1. amorphous indium-gallium oxide (2:1 In:Ga), In atom (bonded to 6 O; 3.50 Å from the defect) at an O vacancy (charge +2; the missing O was bonded to 4 In; nearest metals In at 2.2 Å, In at 2.4 Å, In at 2.6 Å, In at 2.7 Å and In at 3.5 Å): r2SCAN meta-GGA (remark: such values missed their lab check, which had only other elements; a learned potential made the glass; the sign means little, as η is near 1) ¹¹⁵In C_Q -118 MHz, quadrupolar asymmetry parameter ηQ 1
2. amorphous indium-zinc oxide (2:1 In:Zn), In atom (bonded to 5 O; to 6 O without the defect; 3.01 Å from the defect) at interstitial H (charge -1; as H on metal; nearest metals In at 1.8 Å, In at 1.9 Å, In at 3.0 Å, In at 3.4 Å and Zn at 3.7 Å): HSE06 on r2SCAN geometries (remark: such values missed their lab check, which had only other elements; a learned potential made the glass; usually not the lowest form at this charge; includes a lasting rearrangement of the glass; the sign means little, as η is near 1) ¹¹⁵In C_Q -189 MHz
3. amorphous In-Zn oxide (In:Zn = 5:1), In atom (with a share of the trapped electrons; neighbours O at 2.15, 2.31 and 2.47 Å; nearest metal In at 2.91 Å; 2.2 Å from the defect) at an O vacancy holding one H (charge -1; as H on metal; the missing O was bonded to 4 In; nearest metals In at 2.0 Å, In at 2.2 Å, In at 2.3 Å, In at 2.4 Å and Zn at 3.3 Å): r2SCAN meta-GGA (remark: such values missed their lab check, which had only other elements; a learned potential made the glass; it may ionize in a larger cell; metals trap two of the electrons, and in HSE06 such forms are almost never as stable as charge +1) ¹¹⁵In C_Q -347 MHz, quadrupolar asymmetry parameter ηQ 0.57
4. amorphous In2O3, In atom (bonded to 5 O; to 6 O without the defect; 2.12 Å from the defect) at an O vacancy (charge 0; the missing O was bonded to 4 In; nearest metals In at 2.0 Å, In at 2.1 Å, In at 2.3 Å, In at 2.8 Å and In at 3.4 Å): r2SCAN meta-GGA (remark: such values missed their lab check, which had only other elements; a learned potential made the glass; the structure isn't a minimum in HSE06; it may ionize in a larger cell) ¹¹⁵In C_Q -103 MHz, quadrupolar asymmetry parameter ηQ 0.42
5. amorphous 3:1:1 indium-gallium-zinc oxide, In atom (neighbours O at 2.11, 2.14, 2.16, 2.21, 2.28 and 2.44 Å; nearest metal Ga at 3.15 Å; 3.12 Å from the defect) at interstitial H (charge +1; as a hydroxyl; nearest metals Zn at 2.2 Å, In at 2.4 Å, In at 2.6 Å, Ga at 2.6 Å and In at 2.9 Å): r2SCAN meta-GGA (remark: such values missed their lab check, which had only other elements; a learned potential made the glass) ¹¹⁵In C_Q -219 MHz, quadrupolar asymmetry parameter ηQ 0.58
6. amorphous indium-gallium oxide (3:1 In:Ga), In atom (bonded to 5 O; to 6 O without the defect; 2.33 Å from the defect) at an O vacancy (charge +2; the missing O was bonded to 3 In and 1 Ga; nearest metals In at 2.2 Å, Ga at 2.2 Å, In at 2.3 Å, In at 2.5 Å and In at 3.3 Å): LAK on r2SCAN geometries (remark: such values missed their lab check, which had only other elements; a learned potential made the glass; the structure isn't a minimum in HSE06; the sign means little, as η is near 1) ¹¹⁵In C_Q -176 MHz